- free-electron attachment to vapor-phase BF3(OH2) releasing one fluorine atom and leaving BF2(OH2)⁻ as a loosely bound adduct of its fragments: ωB97M-V//ωB97X-D3(BJ) (remark: not checked against measurements) thermochemical threshold Eth(0 K) 5.80 eV
- gas-phase dissociative electron attachment e⁻ + FeCpCl → FeCp + Cl⁻: PBE0-D3(BJ)//ωB97X-D3(BJ) (remark: not checked against measurements; a ground state's spin is unsure) thermochemical threshold Eth(0 K) 1.21 eV
- the gas-phase ion-pair formation e⁻ + YCl3(NCMe) → YCl3⁻ + MeCN⁺ + e⁻, NCMe: acetonitrile: B2GP-PLYP-D3(BJ)//ωB97X-D3(BJ) (remark: not checked against measurements) thermochemical threshold Eth(0 K) 11.96 eV
- the gas-phase dissociative ionization e⁻ + SnH2(NCMe) → SnH(NCMe)⁺ + H + 2 e⁻, NCMe: acetonitrile: B2GP-PLYP-D3(BJ)//ωB97X-D3(BJ) (remark: not checked against measurements) thermochemical threshold Eth(0 K) 8.42 eV